Computed values

formula  symmetry  system  theory  remark  result
Ir3Fe  Cmcm  -  DFT (PBEsol)  -  d_max from Ir to its first coordination shell 2.743 Å
Ti5Pd2NiSi8  Pm  +2% (001) biaxial strain  DFT (PBEsol)  -  calculated electronic band gap 0.00 eV
NbSn2  Fddd  at a pressure of 1 GPa  r2SCAN meta-GGA  -  d_max from Sn to its first coordination shell 3.646 Å; volumetric strain -0.935 %
HfZrTaS6  P3m1  -  HSE06+D3(BJ)  doubtful: it includes the strain energy of another functional's geometry  E_form -1.59 eV/atom
Ca2NbN3  C2/c  -3% (010) biaxial strain  rSCAN  -  calculated electronic band gap 2.41 eV
Ti3Ni4Ge4  Immm  -0.5% (001) biaxial strain  r2SCAN meta-GGA  -  d_max from Ti to its first coordination shell 2.766 Å; ε_⊥ (normal to the (001) plane) 0.335 %
MnRh2Al4  R-3m  -  DFT (PBEsol)  -  E_form -0.70 eV/atom
Na3Ga  P4/mmm  -  DFT (PBEsol)  -  E_form 0.06 eV/atom
TaW2Co  Fm-3m  -  r2SCAN meta-GGA  not the ground state  net spin moment 0.46 μ_B/atom
Hf3Sn  Pm-3n  -  HSE06 hybrid DFT  -  density of electronic states g(E) within roughly 0.2 eV on either side of the Fermi level 1.013 states/eV per atom
TaW2Sn  Ama2  -  WC  -  density of electronic states g(E) within roughly 0.2 eV on either side of the Fermi level 0.462 states/eV per atom
Li2SrGeSe4  I-42m  at a pressure of 1 GPa  HSE06 hybrid DFT  -  V/N 23.5 Å3/atom